Simulation summary

HSE06 run on Hf₀.₅Zr₀.₅O₂-on-SiO₂ dielectric stack on the (001) surface of silicon, Zr atom (bonded to 7 O at 2.04 to 2.40 Å; 2.3 Å from the defect's centre; 3.0 Å into the amorphous Hf0.5Zr0.5O2 from the SiO2/Hf0.5Zr0.5O2 interface nearest the channel's lower face) at an O vacancy (charge +2; 2.8 Å into the amorphous Hf0.5Zr0.5O2 from the SiO2/Hf0.5Zr0.5O2 interface nearest the channel's lower face) in a stack (remark: one small model of the interface; atoms move off their sites; the defect has rebonded away from its first site) finished: zirconium partial atomic charge (IAO scheme, ground state) = 1.66 e